At the diffusion Monte Carlo on cohesion (with LDA's fixed nodes, against r2SCAN) level, BaAl$_{2}$O$_{7}$B$_{2}$ in R32, No. 155 shows a DMC correction to the cohesive energy of -0.07 eV/atom.